Calculated properties

Within PBEsol on rescaled r²SCAN geometries, a free-standing 0.87 nm thick (111) film of TiSi2 (Fddd, no. 70) (with a the shortest axis and c the longest, 14 atomic layers, both faces Si-terminated and cut 0.28 Å above the next Si layer, with 4.4 Cl atoms/nm² adsorbed in an ordered layer on the top face, 300 K, current along [1-10]) (remark: not checked against measurements; for the clean film: partly reconstructed from the ideal cut) is found to have a fraction of the adsorbate-free film's ballistic conductance along the same lattice direction of 0.869.
Within RPBE on rescaled r²SCAN geometries, a free-standing 1.13 nm thick (11-20) film of MoP (P-6m2, no. 187) (7 atomic layers, with 5.6 O atoms/nm² adsorbed in an ordered layer on the top face, 300 K, current along [1-100]) (remark: not checked against measurements; functionals differ widely on its moments; for the clean film: very sensitive to the Fermi level) is found to have a fraction of the adsorbate-free film's ballistic conductance along the same lattice direction of 1.08.